DFT results

amorphous InGaZnO4 (cooled at 3 K/ps), H atom (neighbours Zn at 1.61 Å (which has 3 O), In at 2.02 Å (4 O); nearest O at 2.59 and 2.65 Å) at an O vacancy holding one H (charge -1; as H on metal; the missing O was bonded to 2 In, 1 Ga and 1 Zn; nearest metals In at 1.3 Å, In at 2.1 Å, Ga at 2.3 Å, Zn at 2.7 Å and Ga at 3.4 Å) by HSE06 on r2SCAN geometries (remark: such values missed their lab check, which had only other elements; a learned potential made the glass; metals trap two of the electrons, and in HSE06 such forms are almost never as stable as charge +1) → NQCC C_Q for ²H 0.064 MHz, EFG asymmetry parameter η 0.25
the aqueous equilibrium [Co(H2O)6]³⁺ + NO3⁻ ⇌ [Co(NO3)(H2O)5]²⁺ + H2O, ligand, in any protonation state: nitrate by PBE0-D3(BJ)/SMD//B3LYP-D4 with 12 explicit outer waters (remark: the same calculation in ωB97M-V/SMD missed its lab check; the method's mean absolute error on like measurements is 2.2 log units) → base-10 logarithm of the binding constant K at 25 °C 2.3
Pca2₁ Hf0.5Zr0.5O2 with 6.25% Sc on cation sites, compensated by vacancies on 1.56% of O sites, (001) film at +1% biaxial strain, one quasi-random Hf15Zr15Sc2O63 cell, lowest unconstrained path found for polarization reversal in 32 formula units by r2SCAN+rVV10 (remark: not checked against measurements; the path passes a structure below both polar states) → activation barrier for ferroelectric switching 27.8 meV per formula unit
amorphous mixed oxide of indium, gallium and zinc in the atomic proportions 3:1:2, mean spectrum of 8 random O atoms, defect-free, quenched sample 3, 1 eV broadening, energy scale calibrated to ZnO's measured peak by LAK with a full core hole on r2SCAN geometries (remark: such values missed their lab check; a learned potential made the glass) → oxygen K-edge XAS onset (0.25 Mb cross-section threshold) 531.78 eV, centre of gravity of the oxygen K-edge X-ray absorption spectrum over 528–548 eV 538.42 eV, energy of the sole O K-edge XANES peak 533.7 eV
gaseous Si(tBu)Cl3⁻, doublet, anion of: (tert-butyl)trichlorosilane by ωB97X-D3(BJ) → zero point energy (ZPE) 3.441 eV
an O vacancy near the interface of SiO2 on the polar faces of 4H-SiC, 3.5 Å into the amorphous SiO2 from interface 1, the Si face, (0001), of 4H-SiC against SiO2, total charge 0, reaction: Si-Si + H2 → Si-H + H-Si by r²SCAN (remark: one path at one site in one model; only H's modes are counted; not checked against measurements) → zero-point energy of the transition state minus that of the reactant state, with hydrogen 0.035 eV, ΔE_ZPE‡ (forward, D) 0.024 eV, ZPE(transition state) − ZPE(final state) for hydrogen -0.106 eV, zero-point energy correction to the reverse barrier for deuterium -0.075 eV, zero-point energy contribution to ΔE of reaction, with hydrogen 0.141 eV, ZPE correction to ΔE_rxn with D in place of H 0.099 eV
gas-phase dissociation ZrCpH⁻ → ZrH + Cp⁻ by ωB97M-V//ωB97X-D3(BJ) (remark: not checked against measurements; a ground state's spin is unsure) → dissociation energy D_0 3.40 eV
cubic NiAl (nickel monoaluminide) [Pm-3m], Zr replacing Al (ZrAl) by RPBE (remark: not checked against measurements) → formation energy relative to the most stable Zr site in the extreme Ni-rich limit, where a native defect has zero formation energy 0.00 eV, formation energy relative to the most stable Zr site in the extreme Al-rich limit, where a native defect has zero formation energy 0.00 eV, E_f − E_f,min for Zr sites at mid-range chemical potentials 0.00 eV
uncovered Pt(111) substrate, one impact of a neutral 6.8 eV Xe atom, incident at 45° from the normal, on a line that passes 0.94 Å from Pt at the top and 1.90 Å from Pt at the top, slab at 0 K, depths below the host's highest atom, negative above it by r2SCAN molecular dynamics (remark: one trajectory, not a mean) → nearest-neighbor distance dNN of the projectile at 108.8 fs 2.34 Å, nearest-neighbor distance dNN of the projectile at 134.4 fs 2.35 Å, nearest-neighbor distance dNN of the projectile at 189 fs 2.94 Å, nearest-neighbor distance dNN of the projectile at 241.5 fs 3.28 Å, nearest-neighbor distance dNN of the projectile at 293.5 fs 3.88 Å, nearest-neighbor distance dNN of the projectile at 345.8 fs 4.74 Å
the reaction CH2N* → HCN* + H* on Si-terminated TiSi(210) (axes b < c < a) by rev-vdW-DF2 (remark: not checked against measurements) → ΔE_rxn (species adsorbed separately) 0.50 eV
T-phase (P42/nmc) ZrO2 (101) film with 5 layers of metal ions and vacuum on both sides, indexed on a 3.6 × 3.6 × 5.2 Å cell, bare by one-shot HSE06 on r2SCAN+rVV10 orbitals and geometries (remark: this method missed its lab check; the k-mesh can miss a band edge) → bulk-referenced ionization potential (average of the two surfaces) 8.30 eV
gas-phase reaction SbH2(OiPr) → SbH + iPrOH by ωB97M(2)//PBE0-D3(BJ) (remark: not checked against measurements) → enthalpy of reaction at 298 K 99.9 kJ mol⁻¹
monoclinic gallium sesquioxide, Y replacing Ga (YGa), octahedral Ga site, neutral, 1e20 defects/cm³, averaged over directions by PBEsol (partly with r2SCAN force constants) + T-matrix and Boltzmann transport (remark: the same calculation in r2SCAN missed its lab check) → lattice thermal conductivity κL at 200 K 21.1 W/(m K), lattice thermal conductivity κL at 400 K 10.4 W/(m K), lattice thermal conductivity κL at 600 K 7.06 W/(m K)
wurtzite GaN with Mg on 33.3% of the cation sites and Ta on 16.7% of the cation sites, stress-free, one quasi-random Ga24Mg16Ta8N48 cell, single domain by HSE06 (remark: not checked against measurements) → elastic constant C11 262 GPa, elastic constant C12 116 GPa, elastic constant C13 96 GPa, elastic constant C33 199 GPa, elastic constant C44 77 GPa
alpha-AlF3 (01-12) slab with one surplus AlF3 formula unit on the surface, ligand transfer F* + BCl3 → Cl* + BFCl2, which hands Cl to the added Al atom (originally bonded to 5 F), 1.92 nm² cell by r2SCAN+rVV10 → zero-point correction to the activation barrier from the adsorbed state -0.02 eV, ΔZPE‡ (separated reactants → TS) 0.01 eV, ΔZPE_ads (before reaction) 0.03 eV, zero-point energy correction to the reaction energy, from separated reactants to separated products 0.01 eV
one added water molecule (whole or as two hydroxyls) in amorphous In-Ga-Zn oxide (In:Ga:Zn = 1:3:2), Fermi level at the conduction band minimum, against water vapour by DD-PBE0 (remark: a learned potential made the glass; not checked against measurements, and a related check on crystals missed; without dispersion) → standard deviation over sites beside voids of the formation energy (charge 0, as two hydroxyls) 0.29 eV, standard deviation over sites beside voids of the formation energy (charge 0, as a whole molecule) 0.20 eV
2H-tungsten(IV) sulfide [P6_3/mmc], H in an interstitial position (H_i), 2H polytype, at the measured lattice, charge -1, Cs symmetry, local vibrational mode: the 2nd highest of 4, a bend or wag of H across its bond to S by RPBE → mode frequency (harmonic) 757 1/cm
AlN(10-10) fully covered with Al-NH2 and N-H groups (one NH2 per top Al, one H per top N), Hf atom (in C9H24HfN3; bonded to 3 N, and to 2 N of the surface) of the adsorbed product of the step N-H* + Hf(NEtMe)4 → N-Hf(NEtMe)3* + HNEtMe, coverage 1.08 per nm² by PBEsol ΔSCF on r2SCAN+rVV10 geometries (remark: its lab check passed, but had no case like this; its calibration, in a metal, may not carry over; the product may have lower forms; less sure for a transition metal in a compound) → Hf 4f7/2 binding energy (referenced to the vacuum level of the adsorbate-free surface, calibrated to one measured line) 18.72 eV
amorphous mixed oxide of indium, gallium and zinc in the atomic proportions 4:1:1, In atom (bonded to 5 O at 2.07 to 2.23 Å), defect-free, quenched sample 4 by r2SCAN with semicore states (remark: such values missed their lab check, which had only other elements; a learned potential made the glass) → C_Q(¹¹⁵In) 377 MHz
CH2CH(O)CHCH_ads on molybdenum (110) by optB88-vdW//rev-vdW-DF2 (remark: the same calculation in rev-vdW-DF2 missed its lab check) → formation energy relative to CH4(g), H2O(g) and H2(g) 2.09 eV
an isolated pair of neutral Ge and Br atoms, lowest electronic state found, relative to the separate atoms by scalar-relativistic MP2 (remark: not checked against measurements) → potential energy of interaction with the atoms 1.1 Å apart 80.31 eV, potential energy of interaction with the atoms 1.2 Å apart 52.04 eV, potential energy of interaction with the atoms 1.3 Å apart 33.21 eV, potential energy of interaction with the atoms 1.4 Å apart 20.50 eV, potential energy of interaction with the atoms 1.5 Å apart 11.92 eV, potential energy of interaction with the atoms 1.6 Å apart 6.165 eV
SnO2 (P42/mnm) with H on 1.04% of the O sites (5.7×10²⁰ cm⁻³), periodic array of neutral dopants, at the undoped r2SCAN lattice, no spin-orbit coupling by TASK on r2SCAN geometries (remark: not checked against measurements) → change in VBM energy due to doping, with the host atom cores as reference -0.020 eV, spectral weight retained by the valence band edge 96 %, H character at the top of the valence band 0.0 %, energy shift of the bottom of the conduction band on doping, with the cores of the host atoms lined up 0.081 eV, spectral weight retained by the conduction band edge 98 %, H share of the CB edge 0.9 %
a-Al2O3 with an areal fluorine density of 7.2×10¹⁴ cm⁻², ligand transfer F* + HCl → Cl* + HF, which hands Cl to a top Al atom (originally bonded to 2 O and 2 F), 1.11 nm² cell by r2SCAN+rVV10 (remark: this method missed its lab check on barriers; a lower path may exist; one patch of a glass that a learned potential made; the barrier may be largely the molecule's release from another site; the surface is metastable, as it has a lower form) → activation barrier relative to the adsorbed state 0.72 eV, TS energy relative to separated reactants 0.12 eV, reverse activation barrier relative to the adsorbed products 0.36 eV, Ea,overall (largest rise from any state to a later one, incl. desorption) 0.84 eV
cubic InP (indium monophosphide) [F-43m], As_In at the ISF on the (111) plane, charge 0 by r2SCAN (VASP) (remark: not checked against measurements) → segregation energy at the site closest to the fault plane (negative = bound) -0.070 eV, change in the fault energy per 1% of sites (of the In sites, estimated for a dilute random solution) -1.4 mJ/m²
monoclinic HfO2 [P21/c], interstitial Ag, charge +3, atom: Ag with 4 O at 1.97 to 1.98 Å and 2 Hf at 2.63 Å, part of the defect by r²SCAN → ground-state Bader charge of Ag 1.01 e
bare (100)-oriented Si0.5Ge0.5 surface reconstructed into a p(2×2) pattern of tilted dimers, reaction SiH2Cl2 → SiH2Cl* + Cl*, 1.22 nm² cell by HSE06-D3(BJ)//r2SCAN+rVV10 (remark: r2SCAN+rVV10 missed its lab check on barriers; a lower path may exist; one random arrangement of the alloy) → TS energy relative to separated reactants -0.49 eV
gas-phase DEA reaction AlClBr2 + e⁻ → AlClBr + Br⁻ by B2GP-PLYP-D3(BJ)//ωB97X-D3(BJ) (remark: not checked against measurements) → thermodynamic energy threshold E_thr at 0 K 0.93 eV
CH3N* → CH3* + N* on the Si-terminated Mo5Si3(110) surface by RPBE//rev-vdW-DF2 → ETS − EIS, with the adsorbed reactant as initial state 2.29 eV
hydrogen interstitial (H_i) in amorphous In-Zn oxide with In:Zn = 2:1, 168-atom sample no. 3, Fermi level at the conduction band minimum, against ½H2 by HSE06 (relaxed in HSE06) (remark: a learned potential made the glass; not checked against measurements) → defect formation energy at the lowest-energy site, q = +1 -1.91 eV, minimum formation energy across sites in the -1 charge state, excluding non-hydride configurations at -1 0.86 eV, minimum formation energy across sites in the -1 charge state (O–H configuration with two electrons trapped nearby) -0.32 eV
tetragonal Mo2N (dimolybdenum nitride) [I4_1/amd], randomly distributed substitutional Si on Mo sites, 3.1 per 100 lattice sites, or 5% of the Mo sites by PBEsol (remark: the perfect host distorts too; even the perfect host changes shape in PBEsol, so it may not keep this structure) → minimum Si–Si nearest-neighbor distance 2.69 Å, shortest Si–N distance 1.77 Å, shortest Si–Mo distance 2.46 Å, minimum N–N nearest-neighbor distance 2.51 Å, shortest N–Mo distance 2.03 Å, minimum Mo–Mo nearest-neighbor distance 2.60 Å
gas-phase dissociative ionization e⁻ + MgCl(OiPr) → MgCl + OiPr⁺ (rearranged) + 2 e⁻ by B2GP-PLYP-D3(BJ)//ωB97X-D3(BJ) (remark: not checked against measurements) → thermodynamic energy threshold E_thr at 0 K 9.70 eV
cubic CdTe (cadmium(II) telluride) [F-43m], slip by 1/6[11-2] on the (111) plane, in the glide set, beside an intrinsic fault, as in twinning by PBEsol on r2SCAN geometries (remark: not checked against measurements) → γus (normal relaxation only, referenced to perfect crystal) 546 mJ/m², generalized stacking fault energy (GSFE) at the end of the slip path, referenced to the perfect crystal, relaxed only normal to the fault plane 14.2 mJ/m²